r²SCAN+rVV10 predicts that CuZr2NbSe6 (R-3) has a density of 6.22 g/cm³, an energy above competing phases of 79 meV/atom, a cohesive energy of 5.08 eV/atom and a states at Fermi level of 0.42 per eV per atom. r²SCAN+U predicts that LiNi2SbO6 (R3, rhombohedral) has a net moment of 0.00 μB/atom. r²SCAN predicts that CsAgBr3 (C2221, orthorhombic) has a net moment of 0.00 μB/atom. r²SCAN+rVV10 predicts that calcium metavanadate (CaV2O6) (C2/m, monoclinic) has a shear modulus of 28 GPa and a Young's modulus of 67 GPa. r²SCAN gives CsK2BO3 (Pmmn, orthorhombic) a density of 3.50 g/cm³, an energy above competing phases of -5 meV/atom and a cohesive energy of 4.53 eV/atom. r²SCAN+rVV10 gives RbBa4Sb3O (I4/mcm, tetragonal) an energy of formation of -1.57 eV/atom. r²SCANh gives MnB2O4 (P21) a band gap by r2SCANh of 5.15 eV and an excess of the least direct gap over the band gap by r2SCANh of 0.04 eV. r²SCAN predicts that RuPtAl2 (P4/mmm, tetragonal) has a density of 10.63 g/cm³, a cohesive energy of 5.77 eV/atom and a states at Fermi level of 0.197 per eV per atom. r²SCAN+U predicts that Ba2Co2O5 (P-1, triclinic) has an energy of formation of -2.04 eV/atom. r²SCAN+rVV10 predicts that TlHgBr3 (Pnma, orthorhombic) has a net moment of 0.00 μB/atom. r²SCAN gives Sr2CdSnS4 (Pm) an energy of formation of -1.49 eV/atom. PBE predicts that Cd4CrTe5 (I-4, tetragonal) has a largest atomic moment of 3.53 μB, a magnetisation of 0.13 T, a size of the spin polarisation at Fermi level of 100 % and a lead of parallel spins over the best other order of 49 meV per magnetic atom. an optimally tuned hybrid with spin-orbit coupling predicts that CsTl4AlS4 (I-4, tetragonal) has a calculated band gap of 2.65 eV. r²SCAN predicts that silver(II) sulphate (AgSO4) (P-1, triclinic) has a calculated band gap of 0.63 eV. r²SCAN+rVV10 with independent particles and HSE06's gap gives Tl2Ba2Se3 (R-3m, rhombohedral) (gap: HSE06, wavelength: 589, thickness: 500) an electronic permittivity by independent particles of 6.46. r²SCAN gives KBaAsO4 (Pnma) a density of 4.43 g/cm³, an energy above competing phases of -21 meV/atom and a cohesive energy of 4.75 eV/atom.